Calculated properties

BaAuBi [I4₁md, tetragonal]; r²SCAN+rVV10; imaginary part of the interband dielectric function at 0.5 eV 10; imaginary part of the interband dielectric function at 0.75 eV 12; imaginary part of the interband dielectric function at 1 eV 15; imaginary part of the interband dielectric function at 1.25 eV 12; imaginary part of the interband dielectric function at 1.5 eV 18; imaginary part of the interband dielectric function at 2 eV 17
Ca₂Pt₃GeSi₄ [P-4m2, tetragonal]; r2SCAN; imaginary part of the interband dielectric function at 3 eV 9.0; imaginary part of the interband dielectric function at 5 eV 7.6
La3Ga8Al3 [Immm]; r2SCAN; imaginary part of the interband dielectric function at 0.5 eV 107; imaginary part of the interband dielectric function at 0.75 eV 75; imaginary part of the interband dielectric function at 1 eV 60; imaginary part of the interband dielectric function at 1.25 eV 47; imaginary part of the interband dielectric function at 1.5 eV 39; imaginary part of the interband dielectric function at 2 eV 27
Ti₃PO [Cmcm, orthorhombic]; r2SCAN; imaginary part of the interband dielectric function at 0.5 eV 53; imaginary part of the interband dielectric function at 0.75 eV 45; imaginary part of the interband dielectric function at 1 eV 43; imaginary part of the interband dielectric function at 1.25 eV 31; imaginary part of the interband dielectric function at 1.5 eV 25; imaginary part of the interband dielectric function at 2 eV 24
Sr₂Pd₃Ga₄Si [P-4m2, tetragonal]; r2SCAN; imaginary part of the interband dielectric function at 0.5 eV 75; imaginary part of the interband dielectric function at 0.75 eV 54; imaginary part of the interband dielectric function at 1 eV 46; imaginary part of the interband dielectric function at 1.25 eV 26; imaginary part of the interband dielectric function at 1.5 eV 20; imaginary part of the interband dielectric function at 2 eV 16
La₅PdGa₂ [Pbam, orthorhombic]; r2SCAN; imaginary part of the interband dielectric function at 0.5 eV 78; imaginary part of the interband dielectric function at 0.75 eV 57; imaginary part of the interband dielectric function at 1 eV 42; imaginary part of the interband dielectric function at 1.25 eV 31; imaginary part of the interband dielectric function at 1.5 eV 25; imaginary part of the interband dielectric function at 2 eV 19
YMg₂Ga₆ [P6/mmm, hexagonal]; r2SCAN; imaginary part of the interband dielectric function at 0.5 eV 65; imaginary part of the interband dielectric function at 0.75 eV 45; imaginary part of the interband dielectric function at 1 eV 48; imaginary part of the interband dielectric function at 1.25 eV 35; imaginary part of the interband dielectric function at 1.5 eV 37; imaginary part of the interband dielectric function at 2 eV 29
BaPt₂Al₅ [Immm, orthorhombic]; r2SCAN; imaginary part of the interband dielectric function at 0.5 eV 29; imaginary part of the interband dielectric function at 0.75 eV 30; imaginary part of the interband dielectric function at 1 eV 32; imaginary part of the interband dielectric function at 1.25 eV 30; imaginary part of the interband dielectric function at 1.5 eV 23; imaginary part of the interband dielectric function at 2 eV 15